Simulation summary

When a (010)-oriented CdSb surface [Pbca] (8.4 Å thick) is calculated with PBE, the ionization energy is 4.45 eV.

We ran MACE-MPA-0 (machine-learned potential) on a (100)-oriented TiW surface [Cmmm] (4.7 Å thick) and found that its surface energy is 2.63 J/m².